Calculated properties

One N2 molecule in amorphous SiO2 (low density) (at the bottleneck in one periodic cell, closest contact 2.94 Å between N of the gas and O of the glass, opening centred 2.89 Å from the nearest atom of the undisturbed structure) was studied in r2SCAN+rVV10 (remark: not checked against measurements; the glass is a bond-switching model; the top is approximate, as no saddle converged), where its percolation barrier for permeation through the glass, measured from the free gas equals -0.14 eV, its diffusion barrier (highest point on the lowest-barrier path through the glass, relative to the lowest-energy site) equals 0.11 eV and its ΔZPE (permeation barrier) equals 0.03 eV.